According to PBE, VTaC2 (#166) has a theoretical bandgap energy of 0.00 eV.
According to SevenNet-l3i5 (machine-learned potential), a neutral C-on-Si antisite in Zr2CSi (Pmc21) (32-atom cell, from the pure elements) has a formation enthalpy of 0.51 eV.
At the LDA level, a two-dimensional structure of GST-124 (GeSb2Te4) (#160) (thickness 1 layer) (remark: doubtful) shows a VBM depth below vacuum of 5.42 eV.
At the PBE+U level, Cu3AgSO (#160) (remark: doubtful: it relaxed to a cell whose proportions differ from the given one's by over 8%) shows a cell volume per atom of 17.4 Å3/atom.
At the PBEsol level, the (100) surface of Ta5Nb (P2/m) (8.5 Å film) shows an avg. NN distance rNN of 2.694 Å, a slab thickness between the outermost nuclei of 6.962 Å and a min. internuclear distance of 2.607 Å.
According to optB88-vdW, a two-dimensional structure of W3S4Se2 (#8) (thickness 1 layer) has a theoretical bandgap energy of 1.77 eV.
At the LDA level, the (010) surface plane of ordered WGe0.5Si1.5 (#65) (film 11.9 angstroms in thickness) (remark: doubtful: it includes the strain energy of another functional's geometry) shows a surface energy of 2.55 J m-2.
At the PBE level, ordered W0.25Mo0.75S2 (#187) shows a theoretical maximum bandgap in the neighbourhood of the Fermi energy of 0.893 eV and a theoretical ε(lowest unoccupied) − ε(highest occupied) of 0.893 eV.